Task: estimate the r2SCAN meta-GGA result for an O atom (bonded to 2 In, 1 Ga and 1 Zn at 1.94 to 2.24 Å) in amorphous InGaZnO4 (cooled at 270 K/ps) (defect-free, quenched sample 3) (remark: such values missed their lab check; a learned potential made the glass).
Answer: C_Q (e²qQ/h) of ¹⁷O -1.57 MHz and EFG asymmetry parameter η 0.88